[DFT (LDA)] MgCd2Zn2Te5 (R3m): direction-averaged hole mass mh (harmonic mean) = 0.215 m_e
[mBEEF] Rb3CdH5 (I4/mcm): direction-averaged hole mass mh (harmonic mean) = 1.570 m_e
[rVV10] ordered W0.75Mo0.25SeTe (Pmm2): direction-averaged hole mass mh (harmonic mean) = 1.240 m_e, GH = 29.31 GPa, Hill-averaged Young's modulus = 71.85 GPa, Poisson's ratio (Hill) = 0.226
[DFT (LDA)] PtLaAsO6 (P312): direction-averaged hole mass mh (harmonic mean) = 2.335 m_e, GH = 58.35 GPa, Hill-averaged Young's modulus = 157.3 GPa, C11 = 286.9 GPa, C12 = 171.1 GPa
[DFT-r2SCAN] Sr2CsO6I (R-3) (remark: doubtful): direction-averaged hole mass mh (harmonic mean) = 3.532 m_e
[TASK] In4GaP4Sb (Imm2) (remark: doubtful): direction-averaged hole mass mh (harmonic mean) = 0.205 m_e
[DFT-PBEsol] Sn2CN4 (Aea2) (remark: doubtful): direction-averaged hole mass mh (harmonic mean) = 2.617 m_e
[LAK] AlGaHgSeTe3 (P1): direction-averaged hole mass mh (harmonic mean) = 0.319 m_e
[DFT-PBEsol] Bi2Ba2S5 (C2/m) (remark: doubtful): direction-averaged hole mass mh (harmonic mean) = 0.376 m_e
[DFT-PBEsol] Pb3TeO4I2 (Amm2) (remark: doubtful): direction-averaged hole mass mh (harmonic mean) = 1.232 m_e
[DFT-r2SCAN] CdPb4SSe4 (I-4m2): direction-averaged hole mass mh (harmonic mean) = 0.675 m_e
[DFT-PBEsol] KInSTe (Cc): direction-averaged hole mass mh (harmonic mean) = 0.622 m_e, GH = 7.30 GPa, Hill-averaged Young's modulus = 19.43 GPa, Poisson's ratio (Hill) = 0.331, polycrystalline longitudinal sound velocity = 2.723 km s⁻¹
[N12] AlGaInAs3 (P3m1) (remark: doubtful: the gap is so narrow that the bands may be inverted): direction-averaged hole mass mh (harmonic mean) = 0.076 m_e
[EV93] MgCs2I2Cl2 (I4/mmm) (remark: doubtful): direction-averaged hole mass mh (harmonic mean) = 1.277 m_e
[HSEsol] WPb3O6 (C2/m): direction-averaged hole mass mh (harmonic mean) = 0.538 m_e, GH = 28.78 GPa, Hill-averaged Young's modulus = 77.56 GPa, highest Γ-point phonon frequency of the simulation cell = 817.9 cm^-1, Poisson's ratio (Hill) = 0.347, polycrystalline longitudinal sound velocity = 3.524 km s⁻¹
[SCAN+rVV10] Na4Cs4Po3Te (I4mm): direction-averaged hole mass mh (harmonic mean) = 0.859 m_e
[TASK] Al4PbSb4S (R3m): direction-averaged hole mass mh (harmonic mean) = 0.298 m_e
[MS0] aluminum monoxycarbide (Al2CO) (R-3m): direction-averaged hole mass mh (harmonic mean) = 0.627 m_e
[DFT-r2SCAN] ThLi2GeSe2S2 (P2/m): direction-averaged hole mass mh (harmonic mean) = 0.351 m_e, highest Γ-point phonon frequency of the simulation cell = 303.3 cm^-1
[DFT-r2SCAN] LiLuC (F-43m): direction-averaged hole mass mh (harmonic mean) = 0.844 m_e
[PBEsol+D3] SrLiNaBr4 (Cm): direction-averaged hole mass mh (harmonic mean) = 1.340 m_e
[LDA (VWN)] RbCl2F (P4/mmm) (remark: doubtful): direction-averaged hole mass mh (harmonic mean) = 2.550 m_e
[DFT-PBEsol] Zn2Cd2Mg2Te5Se (C2): direction-averaged hole mass mh (harmonic mean) = 0.248 m_e, GH = 15.66 GPa, Hill-averaged Young's modulus = 41.96 GPa, highest Γ-point phonon frequency of the simulation cell = 280.3 cm^-1, enthalpy of mixing ΔH_mix from the Imm2 end members MgCdZnSe3 and MgCdZnTe3 = 2.652 meV/atom, Poisson's ratio (Hill) = 0.340
[rev-vdW-DF2] ordered Mg0.25Hg0.75O (Cmcm): direction-averaged hole mass mh (harmonic mean) = 4.466 m_e